Tl₄SiS₄ (Cc) / r2SCAN+rVV10 / theoretical density 6.67 g/cc / signed distance to the hull of all other phases (positive above) -26 meV atom⁻¹ / cohesive energy Ec 3.57 eV per atom [experiment: Tl4SiS4 (monoclinic): density = 6.59 g/cm³ (calculated from lattice parameters, X-ray)]
chalcopyrite LiInS2 (I-42d) / GGA-PBE / theoretical density 3.30 g/cc / signed distance to the hull of all other phases (positive above) -89 meV atom⁻¹ / cohesive energy Ec 3.46 eV per atom [experiment: LiInS2 (Pna21): density = 3.44 g/cm³ (single crystal, annealed, rose-coloured)]
CrRh (P6₃/mmc) / r²SCAN / theoretical density 9.41 g/cc / signed distance to the hull of all other phases (positive above) 87 meV atom⁻¹ / cohesive energy Ec 4.53 eV per atom / DOS at the Fermi level 0.89 per eV per atom
barium nickel tetrafluoride (BaNiF₄) (Cmc2₁) / GGA-PBE / theoretical density 4.96 g/cc / signed distance to the hull of all other phases (positive above) -9 meV atom⁻¹ / cohesive energy Ec 4.69 eV per atom
W₃Ru₄SnB₂ (P4/mbm) / GGA-PBE / theoretical density 13.43 g/cc / cohesive energy Ec 6.87 eV per atom / DOS at the Fermi level 0.49 per eV per atom
Sr₇Ca₅Cd₄ (P4mm) / r²SCAN / theoretical density 3.23 g/cc / cohesive energy Ec 1.87 eV per atom
NaTlSn2 (C2221) / r²SCAN / theoretical density 6.15 g/cc / signed distance to the hull of all other phases (positive above) 44 meV atom⁻¹ / cohesive energy Ec 2.52 eV per atom / DOS at the Fermi level 0.08 per eV per atom
Zr₂Te₃Cl₄ (Cm) / r2SCAN+D4 / theoretical density 4.52 g/cc
Gd2Mo2C3 (C2/m) / r²SCAN / theoretical density 8.51 g/cc / cohesive energy Ec 6.40 eV per atom / DOS at the Fermi level 0.24 per eV per atom
barium hydride nitride (Ba₂NH) (P3̄m1) / r2SCAN+rVV10 / theoretical density 5.35 g/cc / cohesive energy Ec 3.63 eV per atom
CsMnTiSe₃ (Cmcm) / r2SCAN+rVV10 / theoretical density 4.94 g/cc / signed distance to the hull of all other phases (positive above) 60 meV atom⁻¹ / cohesive energy Ec 4.16 eV per atom / DOS at the Fermi level 0.32 per eV per atom
TlHgBr₃ (Pnma) / r2SCAN+rVV10 / theoretical density 6.77 g/cc / signed distance to the hull of all other phases (positive above) 26 meV atom⁻¹ / cohesive energy Ec 2.21 eV per atom
Ba₂OsN₄ (C2/m) / GGA-PBE / theoretical density 6.54 g/cc / signed distance to the hull of all other phases (positive above) -55 meV atom⁻¹ / cohesive energy Ec 5.27 eV per atom
NaV4O10 (P21/c) / r2SCAN+U / theoretical density 3.37 g/cc / signed distance to the hull of all other phases (positive above) 12 meV atom⁻¹
Sr₇V₂O₁₁ (I4/mmm) / r2SCAN+U / theoretical density 5.11 g/cc / signed distance to the hull of all other phases (positive above) 16 meV atom⁻¹ / DOS at the Fermi level 0.08 per eV per atom
Li2PdH4 (I4/mmm) / GGA-PBE / theoretical density 3.10 g/cc / cohesive energy Ec 2.59 eV per atom
CoSi₂O₅ (Cccm) / r2SCAN+U / theoretical density 2.77 g/cc / signed distance to the hull of all other phases (positive above) 35 meV atom⁻¹
YNi₂Al₃ (P6/mmm) / r²SCAN / theoretical density 5.07 g/cc / cohesive energy Ec 4.70 eV per atom / DOS at the Fermi level 0.472 per eV per atom
Mg₂BiI (I4̄2d) / GGA-PBE / theoretical density 4.12 g/cc / signed distance to the hull of all other phases (positive above) 130 meV atom⁻¹ / cohesive energy Ec 2.12 eV per atom
SrMnO3 (Pnma) / r2SCAN+U / theoretical density 5.01 g/cc / signed distance to the hull of all other phases (positive above) 29 meV atom⁻¹
AgZnF5 (C2/c) / r²SCAN / theoretical density 4.65 g/cc / signed distance to the hull of all other phases (positive above) 6 meV atom⁻¹ / cohesive energy Ec 3.03 eV per atom
Li₃CuF₆ (R3) / r²SCAN / theoretical density 3.46 g/cc / signed distance to the hull of all other phases (positive above) -16 meV atom⁻¹ / cohesive energy Ec 3.99 eV per atom
VIr3 (P63/mmc) / GGA-PBE / theoretical density 18.55 g/cc / signed distance to the hull of all other phases (positive above) -178 meV atom⁻¹ / cohesive energy Ec 7.36 eV per atom / DOS at the Fermi level 0.39 per eV per atom
Ba₇Al₁₃ (P3̄m1) / r²SCAN / theoretical density 3.99 g/cc / signed distance to the hull of all other phases (positive above) 30 meV atom⁻¹ / cohesive energy Ec 3.32 eV per atom / DOS at the Fermi level 0.37 per eV per atom [experiment: density = 3.87 g/cm³ (single crystal, measured density)]